Cd3HgTe4 [Cm]; HSE06@PBE; theoretical energy gap 0.99 eV [expt.: Cd0.75Hg0.25Te (alloy, F-43m): optical gap 1.15 eV (film, electrodeposited as x = 0.72, annealed at 300 C with Hg loss, optical absorption)]
(001)-oriented rock-salt hafnium(IV) carbide surface, 13.8 Å slab; DFT-PBEsol; specific surface energy 1.96 J m⁻² [expt.: HfC (phase not stated): mean surface energy 1.825 J/m² (1773 K, multiphase equilibrium)]
MoTe4W [P21/m], antimony on the tellurium site (Sb_Te) (site 1 of 4), 6.25% Sb doping; PBE+D3(BJ); N(E) within ~0.4 eV of E_F 0.325 states/eV per atom
(110)-oriented nickel surface, 6.2 Å slab; PET-OMat-S (machine-learned potential); specific surface energy 2.44 J m⁻² [expt.: Ni (Fm-3m): mean surface energy 2.28 J/m²]